SrLaVO4 (Cc) | r2SCAN+U | minimum V–O interatomic distance: 1.93 Å | minimum La–O interatomic distance: 2.37 Å | minimum Sr–O interatomic distance: 2.42 Å